compound; case; method; remark; result
Bi adatom on freestanding monolayer 1T-HfSe2; -; dielectric-dependent range-separated hybrid r²SCAN; -; "most stable charge with Fermi level in mid gap 1 e; highest stable charge 2 e; lowest stable charge -1 e"
splitting of CH3C(CH2)CH3* into CH3CCH3* and CH2* on the tetragonal WSi2(112) surface with silicon as the outermost layer; -; rev-vdW-DF2; -; "C-C distance in the transition state (breaking bond) 2.28 Å; magnitude of the transition state's imaginary frequency (rigid slab) 500 cm-1; net Bader charge on the adsorbate in the transition state -1.47 e; zero-point correction to the forward barrier -0.11 eV"
transition state of the gas-phase reaction MoH2Cp2 + Si(OH)(NH2)3 → MoH2(OSi(NH2)3)Cp + CpH; "singlet path; second reactant: a molecular model of a silanol on nitride; surface modeled: silicon nitride"; ωB97X-D3(BJ); -; "Mo-C distance (breaking bond) 2.17 Å; Mo-C Mayer bond order (breaking bond) 1.96; H-O distance (breaking bond) 1.26 Å; H-O Mayer bond order (breaking bond) 0.34; Mo-O distance (forming bond) 2.11 Å; Mo-O Mayer bond order (forming bond) 0.45"
amorphous form of InGaZnO4; "In atom (neighbours O at 2.05, 2.10, 2.11, 2.25, 2.33 and 2.64 Å; nearest metal Zn at 3.12 Å; 3.57 Å from the defect) at interstitial H (charge 0; as H on metal; nearest metals Zn at 1.7 Å, Zn at 2.7 Å, Zn at 2.8 Å, Ga at 2.9 Å and Zn at 3.0 Å)"; r2SCAN meta-GGA; "a learned potential made the glass; this method's Ga and In couplings were 30 to 70% too small in two measured radicals; the isotropic part lacks core polarization; this form is never the stable one in HSE06"; "isotropic ¹¹⁵In hyperfine coupling -24.8 MHz; principal ¹¹⁵In hyperfine value (smallest in size) -24.6 MHz; principal ¹¹⁵In hyperfine value (middle in size) -24.8 MHz; principal ¹¹⁵In hyperfine value (largest in size) -25.0 MHz"
TS1 for Si–O bond cleavage in Si(OH)2F-OSiH3 (SiO2 cluster model) by aqueous HF2⁻; "3 further explicit waters, etchant at 1 mol/L, associative path; at this point: Si-F forms"; ωB97M-V/SMD//B3LYP-D4; -; "Si-O Wiberg bond order (bond to the leaving group) 0.71; intrinsic atomic orbital charge on the central Si 1.96 e; intrinsic atomic orbital charge on the leaving O -1.02 e; Si-F Wiberg bond order (forming bond) 0.18"
the aqueous cleavage of the Si-O bond of Si(CH2NH2)(OH)2-OSiH3 (a cluster model of a low-k film or a silane's monolayer) by water (helped by H3PO4); 3 further explicit waters, etchant at 1 mol/L, associative path; ωB97M-V/SMD//B3LYP-D4; this method missed its lab check; "Gibbs energy barrier at 25 °C (largest rise from the reactants or any minimum reached first) 50.4 kJ/mol; log10 of the Eyring rate per bond in s⁻¹ (25 °C, 1 mol/L of etchant) 4.0"
amorphous Al2O3 film surface carrying 7.2 fluorine atoms per nm²; reaction Al* + 3 F* + 2 HCOOH(g) → Al vacancy + AlF(HCOO)2(g) + 2 HF(g) at a top Al atom (originally bonded to 2 O and 2 F), A = 1.11 nm² per surface cell; rev-vdW-DF2//r²SCAN+rVV10; "r2SCAN+rVV10 missed its lab check on which materials etch; one patch of a glass that a learned potential made; the surface is metastable, as it has a lower form"; overall reaction energy per atom removed 2.68 eV
dissociative attachment process e + IrCl3(NH2) → Cl + IrCl2(NH2)⁻ in the gas phase; -; B2GP-PLYP-D3(BJ)//ωB97X-D3(BJ); "not checked against measurements; spin-contaminated"; thermochemical threshold energy at 0 K -0.07 eV
one Ru atom on free-standing monolayer 1H-MoS2 with a vacancy of one Mo and all its six S neighbours; -; HSE06+rVV10 on r²SCAN+rVV10 geometries; "the same calculation in r2SCAN+rVV10 missed its lab check; includes a lasting relaxation of the sheet; the empty opening is metastable"; "binding energy (at its deepest site, against the free atom, positive if bound) 6.08 eV; energy relative to an adatom on the pristine sheet (at its deepest site) -3.59 eV"
bare W(110) surface; "reaction [C5H7O2]* + Ru(tmm)(CO)3 → [C5H7O2]Ru(tmm)(CO)2* + CO (Ru(tmm)(CO)3 = tricarbonyl(trimethylenemethane)ruthenium) at a full inhibitor layer of acetylacetone (enol) (bound by Hacac → C5H7O2* + ½ H2; 2.7 per nm²), slab cell with a surface area of 1.48 nm²"; r²SCAN+rVV10; not checked against measurements; "reaction energy (from the separated reactants to the adsorbed products) 0.67 eV; reaction energy (from the separated reactants to the separated products) 2.52 eV"
reaction AlCpCl2* → AlCpCl* + Cl* on Al/Sc-terminated Al3Sc(111); -; harmonic transition-state theory on optB88-vdW//rev-vdW-DF2; the same calculation in rev-vdW-DF2 missed its lab check on barriers; "log10 of the forward rate constant in s⁻¹ (200 °C) 11.3; log10 of the forward rate constant in s⁻¹ (300 °C) 11.5; log10 of the forward rate constant in s⁻¹ (400 °C) 11.7; log10 of the backward rate constant in s⁻¹ (300 °C, per site at unit coverages) 10.6; log10 of the reaction probability per collision from the gas (300 °C) 0.0"
gas-phase reaction ZrI4 + H2S → ZrI3(SH) + HI; -; ωB97M(2)//PBE0-D3(BJ); "not checked against measurements; the barrier from the reactants' complex may be much higher"; activation enthalpy at 298 K (one step, from separated reactants) 72.5 kJ/mol
gaseous AsEtCl2; -; PBE0-D3(BJ); -; "As-C distance (centre to ligand) 1.962 Å; As-Cl distance (centre to ligand) 2.185 Å; intrinsic atomic orbital charge on the central As 0.73 e; Bader charge on the central As 1.19 e"
Si(110), with one F on each top Si atom; "etch step (*Si)SiF3 + F(g) → *Si• + SiF4(g) (F• breaking the last Si-Si back bond; once the site has reacted with 2 F2), 1.25 nm² cell"; RPBE//r²SCAN+rVV10; not checked against measurements; "reaction energy (from the separated reactants to the separated products) -6.58 eV; reaction energy (from the separated reactants to the adsorbed products, before desorption) -6.07 eV; desorption energy of the gaseous product -0.51 eV"
free-standing 1T-PtSe2 monolayer with Br at the Se site; -; HSE06 hybrid DFT; "a hybrid suits the metal reservoir poorly; a lower bound, as the guest's own compounds aren't counted; not checked against measurements"; "formation energy when neutral (Pt-rich, with Br from solid Br) 0.03 eV; formation energy when neutral (Se-rich, with Br from solid Br) 0.81 eV"
Mo(NMe2)4 adsorbed on Ru(0001), with a quarter layer of O in hcp hollows (2×2); undissociated, 0.99 molecules/nm²; r²SCAN+rVV10; "not checked against measurements; partly dissociated, with a bond stretched by over 18%"; adsorption energy (negative if bound) -3.40 eV